Computed values

[transition-state theory on rev-vdW-DF2//r2SCAN+rVV10] bare (100) face of TiN, tricarbonyl(1,3-cyclohexadiene)ruthenium adsorbed on a full inhibitor layer of acetylacetone (enol) (bound by Hacac → C5H7O2* + ½ H2; 3.4 per nm²), A = 1.78 nm², P = 10 Pa (remark: not checked against measurements; its electronic state is in doubt; with estimated vibrations): log10 of the equilibrium fractional coverage by the intact molecule, ignoring reactions (250 °C) = -10.6